* 3C-SiC (F-43m), F on C's site, charge +1, F relaxed off the site: r2SCAN meta-GGA (remark: its structure depends on the supercell's size) off-center displacement of F 0.84 Å